First-principles data

r2SCAN+rVV10 run on hexagonal zinc telluride(101̄0) surface (P6₃mc), ZnTe termination above ZnTe, from the bulk band edges finished: conduction band minimum below the vacuum level = 3.47 eV; vs experiment: ZnTe (zincblende, F-43m): electron affinity = 3.53 eV
hybrid DFT (HSE06) run on ZnGeAsP(011) surface (I2₁2₁2₁), half a plane of As termination above Zn, from the bulk band edges finished: conduction band minimum below the vacuum level = 3.23 eV
DFT (r2SCAN) run on chalcopyrite GaAlAs2 (I-42d), (101) surface, ending in half a plane of As over Ga, As and Al, from the bulk band edges finished: conduction band minimum below the vacuum level = 3.38 eV
DFT (r2SCAN) run on Cu₄CdZnSn₂S₈(102) surface (P4̄2m), half a plane of S termination above Cu₂ZnSnS₂, from the bulk band edges finished: conduction band minimum below the vacuum level = 5.12 eV
DFT (r2SCAN) run on Mg3NF3 (Pm-3m), (110) surface, ending in half a plane of Mg2F2 over MgNF, from the bulk band edges finished: conduction band minimum below the vacuum level = -0.70 eV
DFT (r2SCAN) run on Na₂TiF₆ (sodium fluorotitanate) (P321), (112̄0) slab, 2 Na termination above 2 F, from the bulk band edges finished: conduction band minimum below the vacuum level = 3.35 eV
hybrid DFT (HSE06) run on C₉H₇NaO₇(101) surface (P1̄), O termination above H, from the bulk band edges finished: conduction band minimum below the vacuum level = 2.97 eV
DFT (r2SCAN) run on LaBN₂(11̄0) surface (P1̄), half a plane of N termination above B, from the bulk band edges finished: conduction band minimum below the vacuum level = 1.86 eV
DFT (r2SCAN) run on SrSnTeO6 (P312), (2-1-12) surface, ending in O over O and SrSnTeO2, from the bulk band edges finished: conduction band minimum below the vacuum level = 3.65 eV
hybrid DFT (HSE06) run on MgCdSn₂As₄(110) surface (I4̄), MgSnAs₂ termination above CdSnAs₂, from the bulk band edges finished: conduction band minimum below the vacuum level = 4.46 eV
hybrid DFT (HSE06) run on MgSe₂(010) surface (Pnnm), Se termination above Mg, from the bulk band edges finished: conduction band minimum below the vacuum level = 3.84 eV
hybrid DFT (HSE06) run on YBiF6 (Fm-3m), (100) surface, ending in F over YBiF4, from the bulk band edges finished: conduction band minimum below the vacuum level = 2.58 eV